Calculated properties

compound; case; theory; remark; number of electrons donated by the defect to the bottom electrode's own atoms (Bader analysis); Bader electron transfer from the defect to the top electrode atoms
shorted FeCAP made of (111)-oriented Pca21 ZrO₂ and Ru(0001) electrodes; 6 cation planes thick, hcp Ru strained to fit the film, abrupt single-domain model, polarization counted from cubic fluorite, polarized from bottom to top, with one O vacancy just above cation plane 4 from the bottom (by its place in the cubic fluorite), on a site that is threefold in the bulk, one per 46 Å², neutral cell; r²SCAN+rVV10; not checked against measurements; 0.12; 0.23